HSE06 (relaxed in HSE06) run on V_O + 1H defect complex in low-density a-InGaZnO4, ρ = 5.24 g cm⁻³, mean over sites, Fermi level at the conduction band minimum, against ½O2 and ½H2 (remark: a learned potential made the glass; not checked against measurements; some of its traps are shallow in r2SCAN, and may ionise in a larger cell) finished: formation energy of the defect in the -1 charge state = 4.16 eV
rev-vdW-DF2 run on Ru(CH2CHCHCH)(PhEt) adsorbed on Ru(10-15), PhEt: ethylbenzene finished: q_ads (Bader) = -0.64 e, adsorbate-induced work function change, one adsorbate per 1.69 nm² = -1.00 eV, highest harmonic vibrational frequency of the adsorbate = 3084 cm⁻¹
r2SCAN with HSE06 band edges run on ordered Ga0.125Al0.875N in Cm, As on the N site (As_N), an ordered alloy, on the 2a site with 3 Al + 1 Ga neighbours at a mean 1.91 Å, in the growth that favours it most, with chemical potentials relative to the elements of -0.9 eV for As and -1.3 eV for N (remark: not checked against measurements) finished: energy of formation for net charge +2 with the electron chemical potential at the VBM = 3.15 eV, energy of formation for net charge 0 with the electron chemical potential at the VBM = 5.03 eV, energy of formation for net charge -1 with the electron chemical potential at the VBM = 10.52 eV, energy of formation for net charge -2 with the electron chemical potential at the VBM = 16.48 eV, defect formation energy with EF halfway between the VBM and CBM = 5.03 eV
r2SCAN+rVV10//rev-vdW-DF2 run on loss of one H atom from adsorbed C2H6 to the Ni(111) surface, leaving C2H5* and H* (remark: the same calculation in rev-vdW-DF2 missed its lab check) finished: activation energy from the adsorbed reactant = 0.79 eV, transition-state energy relative to the gas-phase reactant = 0.48 eV